Simulation summary

r2SCAN+rVV10 with HSE06 band edges predicts that substitutional N on the Te site in trigonal BiGeTe3 (space group P-31m) has a transition level above valence band (0/-1) of 0.01 eV and a transition level below conduction band (0/-1) of 0.74 eV. HSE06 gives a Te-site vacancy in rhombohedral Bi6GeTe10 (space group R-3m) (Wyck. 6c, x/a = 0, y/b = 0, z/c = 0.18) (remark: further charges may be stable) a transition level above valence band (+2/0) of 0.31 eV, a transition level below conduction band (+2/0) of 0.61 eV, a transition level above valence band (0/-2) of 0.86 eV and a transition level below conduction band (0/-2) of 0.06 eV. r²SCAN predicts that a complex of substitutional P on the Si site and substitutional vanadium on the Si site in 4H-silicon carbide has a transition level above valence band (+2/+1) of 0.47 eV and a transition level above valence band (+1/0) of 1.31 eV. HSE06 gives a Mg-on-Ba antisite defect in 1:2 ordered perovskite barium magnesium niobate (crystallographic site 2d, x/a = 1/3, y/b = 2/3, z/c = 0.33) a transition level above valence band (+2/0) of 0.96 eV and a transition level below conduction band (+2/0) of 3.31 eV. HSE06 gives Ho vacancy in TbHo3S6 (space group P21/m) (site 2e at 0.16 0.25 0.58) (remark: 4f levels left out) a transition level above valence band (+1/-1) of 0.87 eV, a transition level below conduction band (+1/-1) of 1.03 eV, a transition level above valence band (-1/-3) of 1.16 eV and a transition level below conduction band (-1/-3) of 0.73 eV. HSE06 predicts that an O-on-Se antisite defect in trigonal La2O2Se (lanthanum oxyselenide) (space group P-3m1) has a transition level above valence band (0/-1) of 3.28 eV and a transition level below conduction band (0/-1) of 0.10 eV. r2SCAN with HSE06 band edges predicts that N on S's site in BaAgSF (space group P4/nmm) has a transition level above valence band (+1/0) of 0.45 eV, a transition level below conduction band (+1/0) of 2.07 eV, a transition level above valence band (0/-1) of 1.39 eV and a transition level below conduction band (0/-1) of 1.14 eV. r2SCAN+rVV10 with HSE06 band edges gives interstitial H in CdZn2Te3 (space group Cc) a transition level above valence band (+1/-1) of 1.03 eV and a transition level below conduction band (+1/-1) of 0.99 eV. r2SCAN with HSE06 band edges gives substitutional Si on the Al site in monoclinic Cu2Al2Se3S (space group C2) (remark: further charges may be stable) a transition level above valence band (+1/-1) of 1.91 eV and a transition level below conduction band (+1/-1) of 0.56 eV. r2SCAN with HSE06 band edges gives substitutional Mg on the Al site in krieselite (Al2GeO4F2) (remark: further charges may be stable) a transition level above valence band (0/-1) of 1.93 eV and a transition level below conduction band (0/-1) of 4.54 eV. HSE06 gives an O-site vacancy in hexagonal ZnO (zinc oxide) (space group P6_3mc) (Wyckoff site 2b, x = 1/3, y = 2/3, z = 0.29) (remark: further charges may be stable) a transition level above valence band (+2/0) of 1.49 eV and a transition level below conduction band (+2/0) of 0.95 eV. r2SCAN with HSE06 band edges predicts that Cu on Nb's site in CuNb3O8 (space group P21/c) (site 4e at 0.25 0.75 0.42) (remark: further charges may be stable) has a transition level above valence band (-3/-4) of 1.05 eV and a transition level below conduction band (-3/-4) of 0.72 eV. DD-RSH-CAM predicts that interstitial H in ZnSb2O4 (space group P42/mbc) has a transition level above valence band (+1/-1) of 3.53 eV and a transition level below conduction band (+1/-1) of 0.82 eV. DD-RSH-CAM predicts that interstitial H in RbYO2 (space group R-3m) has a transition level above valence band (+1/-1) of 4.91 eV and a transition level below conduction band (+1/-1) of 1.90 eV. r2SCAN with HSE06 band edges gives interstitial H in Pb5Ti5O14 (space group P1) (remark: further charges may be stable) a transition level above valence band (+1/0) of 1.22 eV and a transition level below conduction band (+1/0) of 0.16 eV. HSE06 gives Sn on In's site in InAlSb2 (space group I-42d) (remark: further charges may be stable) a transition level above valence band (+1/0) of 1.26 eV and a transition level below conduction band (+1/0) of 0.07 eV.